Simulation summary

[r2SCAN] VTiZr4Hf2N4 (#44) (remark: doubtful: the cell and its end members may not have kept one structure): excess enthalpy over a mechanical mixture of Amm2 HfZr2TiN2 and Amm2 HfZr2VN2 = 0.129 meV/atom